Simulation summary

* MoSeTe in Imm2: r²SCAN+rVV10 conduction-band effective mass 0.60 m0
* In<sub>4</sub>GaP<sub>2</sub>As<sub>3</sub> in C2: DFT (r2SCAN) conduction-band effective mass 0.04 m0
* Bi<sub>5</sub>SbTe<sub>9</sub> in Cm: r²SCAN+D3(BJ) conduction-band effective mass 0.13 m0
* Hg<sub>2</sub>Zn<sub>2</sub>S<sub>3</sub>Se in Cm: SOGGA11 conduction-band effective mass 0.14 m0